compound & symmetry & system & functional & remark & result \\
\hline
amorphous gallium zinc oxide with an atomic Ga:Zn ratio of 5:1 & - & O atom (bonded to 3 Ga at 1.83 to 1.92 Å) (the highest in coupling of 3 such), quenched structure 6, no defects & LAK on r²SCAN geometries & such values missed their lab check; a learned potential made the glass & C_Q (e²qQ/h) of ¹⁷O 5.69 MHz \\
β-ZrF4(100) + 1 ZrF4 unit & - & added Zr atom (originally bonded to 6 F) carrying 2 THF, 1.54 nm² surface cell & r²SCAN+rVV10 & a state may be metastable & q_Bader(Zr) 2.86 e; net Bader charge of all ligands 0.26 e; distance the Zr atom is displaced outwards 0.09 angstrom; smallest bond length linking the zirconium atom to the surface 2.05 angstrom; number of bonds still linking the Zr atom to the surface 4 \\
amorphous indium gallium oxide with an atomic In:Ga ratio of 1:1 & - & Ga atom (bonded to 4 O at 1.85 to 1.89 Å), quenched structure 6, no defects & LAK on r²SCAN geometries & such values missed their lab check; a learned potential made the glass & ⁷¹Ga quadrupole coupling C_Q (eQV_zz/h) -6.5 MHz \\
c-boron nitride & - & point defect Mo_i, electrically neutral & r²SCAN + T-matrix and Boltzmann transport & this method missed its lab check; rough, as it's largely extrapolated to long waves & phonon thermal conductivity at 300 K and a defect density of 1 × 10²¹ cm⁻³ 46.8 W/m·K \\
boundary diffusion of Mg in hcp Ru along the (11-21)[1-100] symmetric tilt boundary & - & - & DFT (r2SCAN) & this method missed its lab check & E_m of the substitutional Mg–Ru vacancy pair along [1-100] 1.62 eV; E_m of the substitutional Mg–Ru vacancy pair along [11-2-6] 1.62 eV \\
a-InGaZnO (In:Ga:Zn = 3:2:1) & - & O atom (bonded to 4 In; 2.55 Å from the defect) at interstitial H (charge -1; as a hydroxyl; nearest metals Ga at 2.5 Å, In at 2.7 Å, In at 2.9 Å, In at 2.9 Å and In at 3.0 Å) & DFT (r2SCAN) & not checked against measurements; a learned potential made the glass; it may ionize in a larger cell; metals trap two of the electrons, and in HSE06 such forms are almost never as stable as charge +1; includes a lasting rearrangement of the glass; without the cell's charged background, about 0.2 eV higher per unit of positive charge; with the core hole its sign may differ & initial-state O 1s core-level shift (CLS) from the mean O binding energy in the defect-free film -0.04 eV; O 1s binding energy shift without final-state effects, relative to the same atom in the absence of the defect -0.15 eV \\
wurtzite AlN & P63mc & Hf on Al's site next to interstitial H, charge +1, spin 1/2, about Cs symmetry, nucleus: Hf with 5 N at 2.03 to 2.92 Å and 1 H at 2.08 Å, part of the defect, 2.08 Å from the atom with the most spin & PBEsol on HSE06 geometries & this charge is never the stable one; the isotropic part lacks core polarization & ¹⁷⁷Hf Fermi contact hyperfine interaction -11.8 MHz; axial part (A∥ − A_iso)/2 of the ¹⁷⁷Hf hyperfine tensor 12.1 MHz \\
hydroxylated alpha-Al2O3 (0001) carrying 15.3 × 10¹⁴ bridging OH/cm² & - & band of the antisymmetric Si-C stretch of CH3 bonded to Si (mixed with the Al-O stretch of OH bonded to two Al; rock of CH3 bonded to Si; 2 modes per cell) at the reacting site before the step O-SiMe3* + TiCl4 → O-TiCl3* + SiMe3Cl (earlier: SiMe3(NMe2) binds at O-H and loses NMe2 as HNMe2), cell area 1.4 nm² & r²SCAN+rVV10 & such values missed their lab check in r2SCAN+rVV10 & lower end of the band's harmonic frequency range 660 cm-1; highest harmonic frequency in the band 667 cm-1; harmonic vibrational frequency for an electric field normal to the surface 661 cm-1; harmonic wavenumber ν̃ probed by an in-plane electric field 666 cm-1 \\